Simulation summary

| formula | symmetry | system | method | remark | result |
|---|---|---|---|---|---|
| Cl at the asymmetric 61.9° grain boundary (1 -5 5)/(-7 -1 1) (Σ17) in fluorite CoSi2 | - | putative ground state, 3.96 solutes/nm² | DFT-r2SCAN | not checked against measurements; the solute changed the boundary's structure; a lower structure may exist | segregation energy from its most stable site in bulk CoSi2 (negative if bound) (mean per solute atom) -4.96 eV |
| clean Ru(0001) surface | - | HfCl4 adsorbed on a full inhibitor layer of C6H6 (bound by C6H6 → C6H6*; 2.5 per nm²), 1.57 nm² supercell, gas pressure 10 Pa | transition-state theory on rev-vdW-DF2//r2SCAN+rVV10 | not checked against measurements; with estimated vibrations | log10 of the equilibrium fractional coverage by the intact molecule, ignoring reactions (250 °C) -9.2 |
| a free-standing (110) film of 8 cation layers cut from monoclinic (P21/c) Hf0.5Zr0.5O2 | - | Hf and Zr in alternate planes, at +3% biaxial strain, bare | LDA on r2SCAN+rVV10 geometries | not checked against measurements | surface energy (mean of both faces, relative to the equally strained crystal) 1.54 J/m²; energy relative to the bulk monoclinic (P21/c) phase without strain 591.3 meV per cation; energy of the equally strained crystal that it was cut from relative to the bulk monoclinic (P21/c) phase without strain 103.0 meV per cation; magnitude of the difference between its faces' vacuum levels 0.01 eV |
| pair of neutral H and Bi atoms in vacuum | - | lowest-energy spin-unrestricted solution found | scalar-relativistic r2SCAN | - | expectation value of S² (1.3 Å apart) 2.01; expectation value of S² (1.4 Å apart) 2.01; expectation value of S² (1.5 Å apart) 2.01 |
| clean W(110) surface | - | C atom (bonded to 3 H and C; C-C 1.50 Å) of intact adsorbed acetone, surface coverage 0.88 nm⁻² | RPBE ΔSCF on r2SCAN+rVV10 geometries | its lab check passed, but had no case like this | core-level C 1s binding energy (from the Fermi level, calibrated to one measured line) 284.61 eV |
| rhombohedral IGZO (ZnInGaO₄) | R3m, #160 | point defect Ca_Ga, modeled as ordered, charge state q = -1 | DFT-PBEsol | its small supercell probably lowers the symmetry | distance from Ca to O (the 3 nearest O) 2.14 Å; stretching force constant between Ca and O (the 3 nearest O) 7.6 eV/Å²; distance from Ca to O (the 4th nearest O) 2.19 Å; stretching force constant between Ca and O (the 4th nearest O) 5.4 eV/Å²; distance from Ca to O (the 5th nearest O) 2.24 Å; stretching force constant between Ca and O (the 5th nearest O) 4.3 eV/Å² |
| orthorhombic KGa | Pnma, #62 | crystal structure from r²SCAN, cell edges b, c, a in order of increasing length | DFT-r2SCAN | - | mean Fermi velocity 5.29 ×10⁵ m/s |
| pair of neutral Ru and Re atoms in vacuum | - | most stable electronic state found, E = 0 for the dissociated atoms | scalar-relativistic MP2 | not checked against measurements | interaction energy (0.35 Å apart) 10947.6 eV; interaction energy (0.4 Å apart) 7494.5 eV |
| amorphous SiO₂ bearing 4.1 silicon-bound CH₃ groups per square nanometer | - | C atom (in C6H10; bonded to 2 C, and to Si of the surface) of reacted 3-hexyne (turned into C7H13 (with CH3 from the slab, on Si)), surface coverage 0.69 nm⁻² | PBEsol ΔSCF on r2SCAN+rVV10 geometries | its lab check passed, but had no case like this; one small patch, and a learned potential made the glass; other products may be lower | core-level C 1s binding energy (from the vacuum level of the adsorbate-free surface, calibrated to one measured line) 288.71 eV |
| complex of GaH(CH₃)₂ with BH₂CH₃ formed when Ga(CH₃)₃ and BH₃ exchange ligands in the gas phase | - | spin singlet | ωB97X-D3(BJ) | - | B-C distance (bond that the reaction forms) 1.60 Å; B-C Mayer bond order (bond that the reaction forms) 1.17 |
| W/o-Hf₀.₅Zr₀.₅O₂/W stack in short circuit ((001)-oriented Pca2_1 film, (110)-oriented metal) | - | 8 cation planes thick, ordered alloy, bcc W strained to fit the film, abrupt single-domain model, polarization counted from cubic fluorite, with 1/6 O removed for each outermost cation at its top interface, polarized away from the top interface, at the interface that the polarization points away from | r2SCAN+rVV10 | not checked against measurements | areal density of contacts from the film's Zr to the electrode's W 13.9 per nm²; shortest length of contacts from the film's Zr to the electrode's W 2.95 Å; mean length of contacts from the film's Zr to the electrode's W 3.39 Å |
| gaseous Sb(NH2)2 | - | name: diamidoantimony | r2SCAN-D4//ωB97X-D3(BJ) | not checked against measurements | vertical ionization energy 6.89 eV; adiabatic ionization energy 6.45 eV; vertical electron affinity 0.22 eV; adiabatic electron affinity 0.79 eV; anion vertical detachment energy 1.01 eV |
| germanium (111), monolayer hydrogen-terminated (one H per top Ge atom), after 2.4 H per nm² are replaced by iodine | - | cell area 1.25 nm² | HSE06//r2SCAN+rVV10 | r2SCAN+rVV10 missed its lab check on level shifts | highest occupied level of the slab (relative to vacuum) -5.35 eV; lowest unoccupied level of the slab (relative to vacuum) -4.18 eV |
| wurtzite GaN with Sc on 41.7% of the cation sites | - | (0001) film at +2% biaxial strain, one quasi-random Ga28Sc20N48 cell | DFT (LDA) | not checked against measurements | electromechanical coupling kt² 31.0 % |
| amorphous In-Ga-Zn-O (In:Ga:Zn = 5:1:6) | - | Zn atom (bonded to 4 O; 2.84 Å from the defect) at interstitial H (charge -1; as a hydroxyl; nearest metals In at 2.6 Å, In at 2.7 Å, In at 2.7 Å, Zn at 2.8 Å and Ga at 2.9 Å) | LAK on r2SCAN geometries | such values missed their lab check; a learned potential made the glass; metals trap two of the electrons, and in HSE06 such forms are almost never as stable as charge +1; includes a lasting rearrangement of the glass; the sign means little, as η is near 1 | quadrupole coupling C_Q of ⁶⁷Zn -17.9 MHz |
| monoclinic hafnium(IV) oxide | - | nearest-neighbor La_Hf–V_O pair, O sublattice position coordinated by 3 Hf atoms, mean separation 2.08 Å, total spin magnetization 0 μB (charge state -1), 1 μB (charge state -2) | DFT-r2SCAN | one charge would lose its carrier to a band | mass-weighted displacement ΔQ between the charge states (-1/-2) 2.01 amu^½ Å; largest displacement of an atom between the charge states (-1/-2) 0.10 Å |
| gas-phase WF₆···Al(CH₃)₂Cl adduct formed prior to ligand exchange to WClF₅ and Al(CH₃)₂F | - | spin singlet | ωB97X-D3(BJ) | - | Al-F distance (bond that the reaction forms) 2.15 Å; Al-F Mayer bond order (bond that the reaction forms) 0.19 |
| β-trisilicon tetranitride | - | nearest-neighbor P_Si–Oᵢ pair, most stable configuration of each charge state | DD-r2SCAN | the pair may not be bound; not checked against measurements | lowest principal value of the elastic dipole (positive if it expands the crystal) (charge +1, Fermi level at the valence band top) -2.0 eV; middle principal value of the elastic dipole (positive if it expands the crystal) (charge +1, Fermi level at the valence band top) 1.7 eV; highest principal value of the elastic dipole (positive if it expands the crystal) (charge +1, Fermi level at the valence band top) 16.9 eV |
| bare TiSi₂(001) in the C54 phase | - | reaction MoO2Cl2 → MoO2Cl* + Cl* at a full inhibitor layer of (dimethylamino)trimethylsilane (bound by SiMe3(NMe2) → SiC3H9* + C2H6N*; 1.3 per nm²), less one molecule per cell,, 1.57 nm² supercell, gas pressure 10 Pa | transition-state theory on rev-vdW-DF2//r2SCAN+rVV10 | not checked against measurements; its electronic state is in doubt; the slab has a lower form; with estimated vibrations | log10 of the forward rate per site in s⁻¹, ignoring the reverse reaction (400 °C) 4.2 |
| H–Si(110) (every top-layer Si singly H-terminated) | - | reaction Si-H* + PH2(tBu) → Si-PH(tBu)* + H2 (PH2(tBu) = (tert-butyl)phosphine), 1.25 nm² supercell, gas pressure 10 Pa | transition-state theory on HSE06-D3(BJ)//r2SCAN+rVV10 | r2SCAN+rVV10 missed its lab check on sticking probabilities; with estimated vibrations | Arrhenius activation energy of the reaction from the adsorbed state (250 °C) 1.83 eV; log10 of the rate constant of the reaction from the adsorbed state in s⁻¹ (250 °C) -5.6; log10 of the reverse rate constant in s⁻¹ (250 °C) -5.2; log10 of the reaction probability per collision (250 °C) -18.8 |
| gas-phase dissociation BH(OMe) → BH + OCH3 | - | - | B2GP-PLYP-D3(BJ)//ωB97X-D3(BJ) | not checked against measurements | bond dissociation energy at 0 K 5.20 eV |
| hexagonal gallium mononitride (GaN) | P6₃mc, #186 | (101̄0) cleavage, wurtzite-type, cleavage plane between layers spaced 1.84 Å apart, exposing gallium and nitrogen on each face | DFT-r2SCAN | - | rigid separation energy (at a rigid opening of 0.15 Å) 0.203 J/m²; rigid separation energy (at a rigid opening of 0.3 Å) 0.659 J/m²; rigid separation energy (at a rigid opening of 0.45 Å) 1.203 J/m²; rigid separation energy (at a rigid opening of 0.6 Å) 1.756 J/m²; rigid separation energy (at a rigid opening of 0.8 Å) 2.431 J/m²; rigid separation energy (at a rigid opening of 1.05 Å) 3.123 J/m² |
| amorphous HfO₂ film on amorphous InGaZn₄O₇ | - | Ga atom (bonded to 4 O at 1.83 to 1.89 Å; 0.5 Å into the amorphous InGaZn4O7 from the interface) in a stack | r2SCAN ΔSCF on HSE06 geometries | atoms' shifts narrowly missed their lab check; one small model of the interface | core-level Ga 2p binding-energy shift (relative to the mean line inside the amorphous InGaZn4O7) -0.20 eV |
| polar orthorhombic (Pca21) Hf0.5Zr0.5O2 with Al on 3.12% of the cation sites, Ga on 3.12% of the cation sites and compensating vacancies on 1.56% of the O sites | - | stress-free, one quasi-random Hf15Zr15AlGaO63 cell, uniform polarization reversal with oxygen crossing the cation planes, through Pbcm | r2SCAN+rVV10 | not checked against measurements | switching barrier 137.1 meV per formula unit; energy of the reversed state relative to the start, with the dopants left in place 7.9 meV per formula unit; spontaneous polarization (half the charge switched along c) 71.7 μC/cm² |